Simulation summary

At the optB88-vdW//rev-vdW-DF2 level, the reaction MoCp(CO)2(NO)* → MoCp(CO)2* + NO* on Mo(111) (remark: the same calculation in rev-vdW-DF2 missed its lab check; it probably has a faster way to split) shows an activation barrier relative to the adsorbed reactant of 0.06 eV and an E_a,app (from the gas-phase reactant) of -5.26 eV.
According to r2SCAN+rVV10//rev-vdW-DF2, the H-transfer step from adsorbed CHICO to the Ru(0001) surface, CHICO* → CICO* + H* (remark: the same calculation in rev-vdW-DF2 missed its lab check; probably too high; only an estimate, as no saddle converged; further bonds break past the saddle; the top lies below the separated reactants or products) has an activation barrier relative to the adsorbed reactant of 0.75 eV and an E_a,app (from the gas-phase reactant) of -2.94 eV.